At the hybrid DFT (HSE06) level, a neutral C vacancy (site 3 of 4) in Hf2Zr5C7 in R-3m (42-atom cell, from the pure elements) (remark: doubtful: it includes the strain energy of another functional's geometry) shows an E$_{form}$ of 0.76 eV. According to GAM, the Zn$_{Ag}^{0}$ defect (site 1 of 5) in Ag$_{12}$Zn$_{3}$Ga in P4/mmm (32-atom cell, from the pure elements) (remark: doubtful: it includes the strain energy of another functional's geometry) has an E$_{form}$ of -0.19 eV. According to DFT (r2SCAN), the v$_{F}^{0}$ defect in perovskite KVF$_{3}$ (40-atom cell, from the pure elements) (remark: not the ground state) has an E$_{form}$ of 6.31 eV. According to DFT (r2SCAN), the He$_{i}^{0}$ defect in Pt$_{2}$CuAl in P4/mmm (32-atom cell, from the pure elements) has an E$_{form}$ of 4.34 eV. According to DFT (r2SCAN), the V$_{Au}^{0}$ defect in AuGa$_{2}$Se$_{4}$ in P$\bar{4}$2m (28-atom cell, from the pure elements) has an E$_{form}$ of -0.43 eV. According to DFT (r2SCAN), the V$_{La}^{0}$ defect in LaNi$_{3}$Cu$_{2}$ in P6/mmm (36-atom cell, from the pure elements) has an E$_{form}$ of 3.85 eV. According to DFT (r2SCAN), the S$_{W}^{0}$ defect (site 2 of 3) in W$_{3}$MoS$_{2}$Te$_{6}$ in Pmm2 (48-atom cell, from the pure elements) (remark: doubtful: it includes the strain energy of another functional's geometry) has an E$_{form}$ of 3.96 eV. At the hybrid DFT (HSE06) level, the V$_{Sn}^{0}$ defect in Ti$_{3}$SnC in Cmcm (30-atom cell, from the pure elements) (remark: doubtful: it includes the strain energy of another functional's geometry) shows an E$_{form}$ of 3.30 eV. At the DFT (r2SCAN) level, the v$_{V}^{0}$ defect in VPd$_{9}$Zn$_{2}$ in P4/mmm (48-atom cell, from the pure elements) shows an E$_{form}$ of 2.44 eV. At the DFT-LDA level, the V$_{Ti}^{0}$ defect in TiMnO$_{4}$ in P2/c (24-atom cell, from the pure elements) (remark: not the ground state; doubtful: it includes the strain energy of another functional's geometry) shows an E$_{form}$ of 11.84 eV. At the LAK level, a neutral Mo vacancy in TiNbMo2Al12 in I4/mmm (32-atom cell, from the pure elements) (remark: doubtful: it includes the strain energy of another functional's geometry) shows an E$_{form}$ of 1.91 eV. At the r2SCAN+D3(BJ) level, the Ti$_{Mo}^{0}$ defect (site 1 of 3) in Zr$_{2}$TiMo$_{3}$N$_{6}$ in P312 (36-atom cell, from the pure elements) shows an E$_{form}$ of -2.53 eV.